Simulation summary

We ran rev-vdW-DF2 on ilmenite-type magnesium metastannate (remark: doubtful: it includes the strain energy of another functional's geometry) and found that its formation energy from the elements is -2.3 eV per atom.
When Al2Hf4CN in P-3m1 is calculated with PBEsol, the formation energy from the elements is -1.0 eV per atom.
When Zn3Mg2S5 in R3m is calculated with AM05, the formation energy from the elements is -0.9 eV per atom.
We ran LDA on Hg6PSb in P-6m2 (remark: doubtful: it relaxed to a cell whose proportions differ from the given one's by over 8%) and found that its formation energy from the elements is 0.2 eV per atom.
We ran WC on Zr8C3N5 in Cm (remark: doubtful: it includes the strain energy of another functional's geometry) and found that its formation energy from the elements is -1.8 eV per atom.
When W2CsO6 in Fd-3m is calculated with PBE, the formation energy from the elements is -2.2 eV per atom.
When perovskite magnesium metagermanate in Pnma is calculated with PBEsol, the formation energy from the elements is -2.2 eV per atom. Experimentally, MgGeO3 (phase not stated) has a formation enthalpy of -1208.3 kJ/mol (298 K).
When ZrHfPb2O6 in I4/m is calculated with PBEsol (remark: doubtful: it includes the strain energy of another functional's geometry), the formation energy from the elements is -2.5 eV per atom.